Calculations on Sb replacing Si at the (114)[11̄0] STGB in C11b WSi₂ (solute at its minimum-energy site, area per solute 0.82 nm²) with r2SCAN yield a minimum Sb-W distance from the solute of 2.60 angstrom, a minimum Sb-Si distance from the solute of 2.75 angstrom, a Sb solute charge from Bader analysis of -0.07 e and a volume of the Voronoi polyhedron around the Sb solute of 15.9 Å3.